First-principles data

- Pb2MgZnS4 (Pmmm), on the lattice of Pb2MgZnSe4: hybrid DFT (HSE06) calculated energy band gap 0.00 eV
- Hf<sub>2</sub>O<sub>3</sub> (hafnium sesquioxide) (C2/m), -0.75% [010] uniaxial strain: DFT (r2SCAN) calculated energy band gap 0.00 eV
- orthorhombic iron disilicide: HISS calculated energy band gap 2.01 eV [measured: band gap 0.85 eV (β, direct, approximate)]
- NiSe (nickel(II) selenide) (Cmcm): hybrid DFT (HSE06) calculated energy band gap 0.00 eV
- BeOsSi (I4mm): DFT (r2SCAN) calculated energy band gap 0.67 eV
- Mg2RuH6 (Fm-3m), at 6 GPa: hybrid DFT (HSE06) calculated energy band gap 4.57 eV
- Ir<sub>7</sub>Ge<sub>2</sub>Si<sub>2</sub> (P3m1): DFT-LDA calculated energy band gap 0.00 eV
- La<sub>2</sub>Sn<sub>2</sub>Ge (Cmcm): DFT (r2SCAN) calculated energy band gap 0.00 eV
- ZnAs<sub>2</sub>Te (R3m), (0001) biaxial strain, ε = -0.5%: r2SCAN+D4 calculated energy band gap 0.42 eV
- AlPd<sub>6</sub>Te (P4/mmm): optB88-vdW calculated energy band gap 0.00 eV
- Co<sub>2</sub>Ir<sub>2</sub>NiAg (Amm2): BEEF-vdW calculated energy band gap 0.00 eV
- K<sub>2</sub>NaTiOF<sub>5</sub> (I4mm): DFT (r2SCAN) calculated energy band gap 4.52 eV
- Hf<sub>5</sub>ZrS<sub>3</sub> (R3): HISS calculated energy band gap 0.00 eV
- Cd<sub>2</sub>ZnS<sub>3</sub> (I4/mmm): hybrid DFT (HSE06) calculated energy band gap 1.03 eV
- Zn<sub>6</sub>SnSSe<sub>6</sub> (R3m): optB88-vdW+U calculated energy band gap 0.74 eV
- Ti<sub>2</sub>CrIr<sub>2</sub>NiGa<sub>2</sub> (P-4m2): DFT (PBEsol) calculated energy band gap 0.00 eV